Calculated properties

With DFT-PBEsol, we obtain for Ag2Al2S2TeSe in P1 a lowest optical phonon at the zone centre (negative if imaginary) of 29.76 cm⁻¹. Calculations on Ni4Au in R-3m (under 4 GPa pressure) with DFT-PBEsol yield a lowest optical phonon at the zone centre (negative if imaginary) of 60.72 cm⁻¹.